Simulation summary

crystal, symmetry, system, method, remark, result
Ag₂BrI₃, Pm, -, HSE06+D3(BJ), doubtful: it relaxed to a cell whose proportions differ from the given one's by over 8%, density of states N(E) averaged over approximately E_F ± 0.4 eV 0.396 states/eV per atom
Y₃As₂Se, C2/m, -, OFR2, -, density of states N(E) averaged over approximately E_F ± 0.4 eV 0.282 states/eV per atom
ZrSc₇Bi₄, I4̄2m, on the lattice of ZrSc7Sb4, r²SCAN, -, density of states N(E) averaged over approximately E_F ± 0.4 eV 0.789 states/eV per atom
Pt₃Tl, Pm3̄m, -, r²SCAN, -, density of states N(E) averaged over approximately E_F ± 0.4 eV 0.708 states/eV per atom; ω_max(Γ) of the simulation cell 166.1 cm⁻¹
MgRuAl, Pmmm, -, PBEsol+SOC, -, density of states N(E) averaged over approximately E_F ± 0.4 eV 0.515 states/eV per atom; largest single-site spin moment (m_max) 0.192 μ_B; largest orbital moment magnitude on any atom 0.023 μ_B
Y₄GePTe₂, P2/m, -, HSE, -, density of states N(E) averaged over approximately E_F ± 0.4 eV 0.246 states/eV per atom; Hill shear modulus 46.93 GPa; E_VRH 115.4 GPa; ω_max(Γ) of the simulation cell 277.6 cm⁻¹; Poisson's ratio (Voigt–Reuss–Hill average) 0.229; longitudinal sound speed in the polycrystalline material 4.890 km s⁻¹
SrMo₂SiGeC, P4mm, -, GGA-PBEsol, -, density of states N(E) averaged over approximately E_F ± 0.4 eV 0.470 states/eV per atom; ω_max(Γ) of the simulation cell 717.0 cm⁻¹; formation energy referenced to the P4/mmm phases of SrMo₂Si₂C and SrMo₂Ge₂C -3.675 meV/atom
NbPdGa, Fmm2, -, r2SCAN+D3(BJ), -, density of states N(E) averaged over approximately E_F ± 0.4 eV 0.381 states/eV per atom
PdCu, R-3m, -, HSE, -, density of states N(E) averaged over approximately E_F ± 0.4 eV 0.306 states/eV per atom
La₂Ru₄Si₃GeN₂, Amm2, -, GGA-PBEsol, -, density of states N(E) averaged over approximately E_F ± 0.4 eV 0.424 states/eV per atom; ω_max(Γ) of the simulation cell 953.4 cm⁻¹
Ti₂Co₃NiAl₆, I4mm, -, HISS, -, density of states N(E) averaged over approximately E_F ± 0.4 eV 0.276 states/eV per atom
Ti₃CuN₂, P6₃/mmc, on the lattice of Ti3ZnN2, HISS, -, density of states N(E) averaged over approximately E_F ± 0.4 eV 0.412 states/eV per atom
HfPd₂Al, P6₃/mmc, -, LDA (VWN), -, density of states N(E) averaged over approximately E_F ± 0.4 eV 0.512 states/eV per atom
HfTi₂CN, Imm2, -, HSE, -, density of states N(E) averaged over approximately E_F ± 0.4 eV 0.294 states/eV per atom; ω_max(Γ) of the simulation cell 681.2 cm⁻¹; formation energy referenced to the Immm phases of HfTi₂N₂ and HfTi₂C₂ -31.98 meV/atom
Y₂CuAgC, P4/mmm, -, GGA-PBEsol, -, density of states N(E) averaged over approximately E_F ± 0.4 eV 0.684 states/eV per atom
MnAu₃S₄, I4̄2m, -, TM, -, density of states N(E) averaged over approximately E_F ± 0.4 eV 0.516 states/eV per atom; spin polarization near the Fermi level 43.88 %; largest single-site spin moment (m_max) 2.645 μ_B